Computed values

Task: estimate the r²SCAN result for R3m-phase InGaZnO4 doped on the Ga site at Ge/(Ge + Ga) = 11.1 at.% (1.4×10²¹ Ge atoms/cm³) (ordered uncharged dopants in a crystal with separate gallium and zinc layers, r2SCAN-optimized lattice of the undoped material, spin-orbit effects ignored) (remark: the same calculation in HSE06 missed its lab check).
Answer: calculated dopant-induced band-gap change ΔEg between host-derived band edges -0.080 eV

Q: What does LAK on r²SCAN geometries give for the R3m phase of InGaZnO4 with tantalum impurities occupying 6.25% of the gallium lattice sites (7.7×10²⁰ per cm³) (ordered uncharged dopants in a crystal with separate gallium and zinc layers, r2SCAN-optimized lattice of the undoped material, spin-orbit effects ignored) (remark: the same calculation in HSE06 missed its lab check)?
A: The calculated dopant-induced band-gap change ΔEg between host-derived band edges is 0.031 eV.

Task: estimate the LAK on r²SCAN geometries result for F-43m SiGe containing 3.7×10²⁰ cm⁻³ of Al_Ge defects (1.56% of Ge sites) (ordered alloy, periodically repeated neutral dopants, lattice constants fixed at the undoped r2SCAN values, no SOC) (remark: the same calculation in HSE06 missed its lab check).
Answer: calculated dopant-induced band-gap change ΔEg between host-derived band edges -0.037 eV

Q: What does TASK on r²SCAN geometries give for Si3Ge in the P-4m2 structure with 3.12% substitution of Ge by Ga (3.8×10²⁰ cm⁻³) (ordered alloy, periodically repeated neutral dopants, lattice constants fixed at the undoped r2SCAN values, no SOC) (remark: the same calculation in HSE06 missed its lab check)?
A: The calculated dopant-induced band-gap change ΔEg between host-derived band edges is -0.039 eV.